Simulation summary

Formula  Symmetry  Case  Functional  Result
KIrS2  R3m  (11-20) surface, 5.5 Å film  r²SCAN  mean nearest-neighbour distance 2.503 angstrom; separation of the film's two opposite outermost atomic planes 4.863 angstrom; shortest interatomic contact 2.280 angstrom
HfSHBr  R3m  sheet, 1 layer  LDA  electron effective mass m* 2.10 m0
Ti5Sb (010) surface  Cmmm, No. 65  t_film = 19.5 Å  r²SCAN  WF 4.40 eV
FePt3Ga  C2/c  (010) surface, 14.5 Å film  HSEsol  magnetization M 0.84 μB per atom
Ag3TaSSe3  R3m  neutral Ag interstitial, 32-atom cell  HSE06  calculated largest energy gap near the Fermi level 1.969 eV; calculated highest occupied to lowest unoccupied eigenvalue gap 0.000 eV
Hf6ZnSn2  -  (10-10)-oriented slab, ~13 Å thick, indexed on the ordered crystal's axes  r²SCAN  calculated band gap 0.00 eV
CsSrN9  C2/c  S substituting for N (site 2 of 5), 1 in 36  HISS  calculated largest energy gap near the Fermi level 3.507 eV; calculated highest occupied to lowest unoccupied eigenvalue gap 3.507 eV; M_tot per cell 1 Bohr magnetons; maximum site-projected spin moment 0.243 Bohr magnetons
Sc4Pt2AgZn (11-20) surface  R-3m, No. 166  t_film = 9.3 Å  HSE06  WF 3.73 eV